Simulation summary

SrCaSn (F-43m, no. 216) by PET-OMat-S (machine-learned potential) -> ΔE$_{f}$ -0.60 eV/atom